DFT-r2SCAN gives tetragonal Ga2Ni2Y in #139 a L* value of 80, a CIE a* of 3, a CIELAB b* of 11 and a chroma in the CIE L*a*b* colour space of 12.
DFT-r2SCAN gives monoclinic Pt3Ir2Rh4 in #12 a L* value of 91, a CIE a* of -1, a CIELAB b* of 3 and a chroma in the CIE L*a*b* colour space of 3.
DFT-r2SCAN gives tetragonal PdRuNb2 in #123 a L* value of 84, a CIE a* of -2, a CIELAB b* of 4 and a chroma in the CIE L*a*b* colour space of 4.
DFT-r2SCAN predicts that cubic Fe4MoMg in #216 has a L* value of 81, a CIE a* of -5, a CIELAB b* of -2 and a chroma in the CIE L*a*b* colour space of 5.
DFT-r2SCAN predicts that rhombohedral Ga5Ag12Ca2 in #166 has a L* value of 90, a CIE a* of -1, a CIELAB b* of 9 and a chroma in the CIE L*a*b* colour space of 9.
DFT-r2SCAN gives cubic CrCu3S4 in #215 a L* value of 64, a CIE a* of -7, a CIELAB b* of -4 and a chroma in the CIE L*a*b* colour space of 8.
DFT-r2SCAN gives monoclinic Zn13Nb in #12 a L* value of 82, a CIE a* of 2, a CIELAB b* of -1 and a chroma in the CIE L*a*b* colour space of 2.
DFT-r2SCAN predicts that tetragonal Al2Pd5U in #139 has a L* value of 74, a CIE a* of -1, a CIELAB b* of -3 and a chroma in the CIE L*a*b* colour space of 3.
DFT-r2SCAN gives tetragonal Sn3La6N2 in #139 a L* value of 68, a CIE a* of 2, a CIELAB b* of -3 and a chroma in the CIE L*a*b* colour space of 4.
DFT-r2SCAN predicts that tetragonal GaPd4Y2Ge3 in #115 has a L* value of 78, a CIE a* of 2, a CIELAB b* of 14 and a chroma in the CIE L*a*b* colour space of 14.
DFT-r2SCAN predicts that monoclinic Zn4Rh2La3 in #12 has a L* value of 77, a CIE a* of 0.00, a CIELAB b* of -1 and a chroma in the CIE L*a*b* colour space of 1.
DFT-r2SCAN gives rhombohedral Ti8C3O3N in #166 a L* value of 79, a CIE a* of -3, a CIELAB b* of 10 and a chroma in the CIE L*a*b* colour space of 10.